With r2SCAN+rVV10 and r2SCAN, we obtain for lizardite (Mg3Si2O5(OH)4) in P31m, no. 157 a position of the strongest infrared absorption band of 434 cm^-1, an integrated molar absorption coefficient of the strongest IR band of 2605 km/mol, a total intensity of the IR-active modes of 10247 km/mol and a wavenumber of the highest-lying longitudinal polar phonon of 3851 cm^-1.
With DFT (r2SCAN), we obtain for La3BiO7 in Cmcm, no. 63 a position of the strongest infrared absorption band of 208 cm^-1, an integrated molar absorption coefficient of the strongest IR band of 1770 km/mol, a total intensity of the IR-active modes of 9800 km/mol and a wavenumber of the highest-lying longitudinal polar phonon of 658 cm^-1.
With r2SCAN+rVV10 and r2SCAN, we obtain for BaP in P-62m, no. 189 a position of the strongest infrared absorption band of 184 cm^-1, an integrated molar absorption coefficient of the strongest IR band of 273 km/mol, a total intensity of the IR-active modes of 633 km/mol and a wavenumber of the highest-lying longitudinal polar phonon of 243 cm^-1.
Calculations on Ca2InVO6 in P21/c, no. 14 with DFT (r2SCAN) yield a position of the strongest infrared absorption band of 165 cm^-1, an integrated molar absorption coefficient of the strongest IR band of 1207 km/mol, a total intensity of the IR-active modes of 15013 km/mol and a wavenumber of the highest-lying longitudinal polar phonon of 729 cm^-1.